DFT results

With r2SCAN+rVV10, we obtain for the silver cadmium phosphide AgCd<sub>4</sub>P<sub>11</sub> [F-43m, No. 216] a theoretical density of 4.25 g/cc, an energy above the lowest-energy combination of other phases of 138 meV per atom and a cohesion energy of 2.99 eV per atom. Calculations on W<sub>2</sub>Si<sub>3</sub>As<sub>3</sub>SeS<sub>3</sub> [R3, No. 146] with r2SCAN+D4 yield a theoretical density of 5.45 g/cc and an energy above the lowest-energy combination of other phases of 32 meV per atom. With r2SCAN+rVV10, we obtain for the zinc beryllium telluride ZnBe<sub>3</sub>Te<sub>4</sub> [I-42m, No. 121] a theoretical density of 5.25 g/cc, an energy above the lowest-energy combination of other phases of 9 meV per atom and a cohesion energy of 3.38 eV per atom. With r2SCAN meta-GGA, we obtain for Zr3SiC2 [P63/mmc] a theoretical density of 5.93 g/cc, an energy above the lowest-energy combination of other phases of 76 meV per atom, a cohesion energy of 7.08 eV per atom and a total DOS at the Fermi energy of 0.28 per eV per atom.